amorphous SiO2 surface at a coverage of 4.1 OH per nm², Xe atom (in FXe; bonded to F, and to O of the surface) of reacted XeF2 (split into FXe (on O) and F (on Si)), surface concentration Γ = 0.69 nm⁻² by HSE06 ΔSCF on r2SCAN+rVV10 geometries (remark: its lab check passed, but had no case like this; one small patch, and a learned potential made the glass; the surface is metastable, as it has a lower form; other products may be lower; less sure, as electrons probably drifted into a level that the hole pulls down) -> Xe 3d5/2 core-electron binding energy (CEBE) from the adsorbate-free substrate's vacuum level on a scale anchored to one measured line 678.51 eV
bare Si(100) in the p(2×2) buckled-dimer reconstruction, Xe atom (no bond to the surface) of reacted XeF2 (split into Xe (with no bond to the surface) and 2 × F (on Si)), surface concentration Γ = 0.85 nm⁻² by HSE06 ΔSCF on r2SCAN+rVV10 geometries (remark: its lab check passed, but had no case like this; other products may be lower) -> Xe 3d5/2 core-electron binding energy (CEBE) from the adsorbate-free substrate's vacuum level on a scale anchored to one measured line 675.35 eV
Ir(111), with a quarter layer of O in fcc hollows (2×2), Xe atom (bonded to Ir of the surface) of reacted XeF2 (split into Xe (on Ir) and 2 × F (on Ir)), coverage 0.98 per nm² by PBEsol ΔSCF on r2SCAN+rVV10 geometries (remark: its lab check passed, but had no case like this; other products may be lower) -> Xe 3d5/2 XPS peak position on a Fermi-referenced binding-energy scale calibrated with one measured line 669.29 eV